Calculations on RuO4 adsorbed on a full inhibitor layer of octylphosphonic acid (bound by OctPO3H2 + NH2* → PC8H18O3* + NH3; 4.3 per nm²), less one molecule per cell, on amorphous Si$_{3}$N$_{4}$ with surface densities of 4.3 NH$_{2}$ and 4.3 NH per nm² (surface cell area 1.16 nm², p = 10 Pa) with transition-state theory on rev-vdW-DF2//r2SCAN+rVV10 (remark: not checked against measurements; one patch of a glass that a learned potential made; the reference layer relaxed to a lower form; the slab has a lower form; with estimated vibrations) yield a common logarithm of the fraction of sites occupied by the intact molecule at equilibrium at 250 °C, disregarding reactions of -9.4.
Calculations on tricarbonyl(1,3-cyclohexadiene)ruthenium adsorbed on a full inhibitor layer of butanal (bound by butanal → C4H7O* + ½ H2; 5.6 per nm²) on clean TiN(100) surface (surface cell area 1.78 nm², p = 10 Pa) with transition-state theory on rev-vdW-DF2//r2SCAN+rVV10 (remark: not checked against measurements; its electronic state is in doubt; with estimated vibrations) yield a common logarithm of the fraction of sites occupied by the intact molecule at equilibrium at 250 °C, disregarding reactions of -9.7.
Calculations on MoO2Br2 adsorbed on a full inhibitor layer of aniline (bound by aniline → C6H6N* + ½ H2; 2.6 per nm²) on bare Mo(110) surface (surface cell area 1.54 nm², p = 10 Pa) with transition-state theory on optB88-vdW//r2SCAN+rVV10 (remark: not checked against measurements; the adsorbed precursor has a lower state, perhaps behind a barrier; the inhibitors move aside, over an unknown barrier; with estimated vibrations) yield a common logarithm of the fraction of sites occupied by the intact molecule at equilibrium at 400 °C, disregarding reactions of -7.2.
Calculations on bis(ethylbenzene)molybdenum adsorbed on a full inhibitor layer of butanethiol (bound by BuSH → C4H9* + S* + ½ H2; 2.7 per nm²), less one molecule per cell, on bare W(110) surface (surface cell area 1.48 nm², p = 10 Pa) with transition-state theory on optB88-vdW//r2SCAN+rVV10 (remark: not checked against measurements; a structure isn't fully relaxed; with estimated vibrations) yield a common logarithm of the fraction of sites occupied by the intact molecule at equilibrium at 250 °C, disregarding reactions of -1.9.
Calculations on tetrakis(dimethylamido)hafnium adsorbed on a full inhibitor layer of benzotriazole (bound by benzotriazole → C6H5N3*; 1.9 per nm²) on bare Ru(0001) surface (surface cell area 1.57 nm², p = 10 Pa) with transition-state theory on r2SCAN+rVV10 (remark: not checked against measurements; with estimated vibrations) yield a common logarithm of the fraction of sites occupied by the intact molecule at equilibrium at 250 °C, disregarding reactions of -5.2.
With transition-state theory on r2SCAN+rVV10, we obtain for tetrakis(tert-butoxo)hafnium adsorbed on a full inhibitor layer of bis(dimethylamino)dimethylsilane (bound by SiMe2(NMe2)2 + H* → SiC4H12N* + C2H7N; 1.7 per nm²) on a-HfO$_{2}$ with an OH site density of 6.7 sites/nm² (surface cell area 1.19 nm², p = 10 Pa) (remark: not checked against measurements; crowded by its periodic images; one patch of a glass that a learned potential made; with estimated vibrations) a common logarithm of the fraction of sites occupied by the intact molecule at equilibrium at 250 °C, disregarding reactions of -6.7.
With transition-state theory on r2SCAN+rVV10, we obtain for bis(ethylcyclopentadienyl)ruthenium adsorbed on a full inhibitor layer of methanesulfonic acid (bound by MeSO3H + OH* → CH3SO3* + H2O; 0.7 per nm²) on SiOCH, modeled as methylated amorphous SiO$_{2}$ with 2.8 Si-CH$_{3}$ and 1.4 OH per nm² (surface cell area 1.45 nm², p = 10 Pa) (remark: not checked against measurements; one patch of a glass that a learned potential made; the slab may have a lower form; with estimated vibrations) a common logarithm of the fraction of sites occupied by the intact molecule at equilibrium at 250 °C, disregarding reactions of -8.9.
Calculations on bis(cyclopentadienyl)dihydridomolybdenum adsorbed on a full inhibitor layer of acetic acid (bound by AcOH + OH* → C2H3O2* + H2O; 5.4 per nm²), less one molecule per cell, on a-Al$_{2}$O$_{3}$ with an OH site density of 7.2 sites/nm² (surface cell area 1.11 nm², p = 10 Pa) with transition-state theory on ωB97M-V//r2SCAN+rVV10 (remark: not checked against measurements; one patch of a glass that a learned potential made; the reference layer relaxed to a lower form; the slab has a lower form; with estimated vibrations) yield a common logarithm of the fraction of sites occupied by the intact molecule at equilibrium at 250 °C, disregarding reactions of -5.0.